r2SCAN molecular dynamics run on Si₃N₄ (amorphous, with F and NH, rearranged), recoil ejection of Si from the surface, PKA: Si with 4 Si–N bonds to the surface, depth from topmost atom: 1.73 Å, E_PKA = 18.44 eV, direction: outward normal, cell: 1.16 nm², temperature: 0 K, one trajectory (remark: a learned potential made the glass) finished: normal translational energy En of Si at time 51.32 fs = 1.96 eV, normal translational energy En of Si at time 67.82 fs = 0.98 eV, normal translational energy En of Si at time 90.32 fs = 0.50 eV
r2SCAN molecular dynamics run on OH/H co-terminated Si(100)-(2×1), one of each per dimer, OH aligned on one side of the row, recoil ejection of Si from the surface, Si launched straight out along the surface normal, E_recoil = 14.11 eV, 4×Si-Si bonds, 3.26 Å under the highest atom, A = 1.18 nm², T = 0 K, one run finished: normal translational energy En of Si at time 53.76 fs = 3.18 eV, normal translational energy En of Si at time 65.36 fs = 2.62 eV, normal translational energy En of Si at time 77.36 fs = 2.16 eV, normal translational energy En of Si at time 90.86 fs = 1.80 eV, normal translational energy En of Si at time 105.86 fs = 1.59 eV, normal translational energy En of Si at time 120.86 fs = 1.48 eV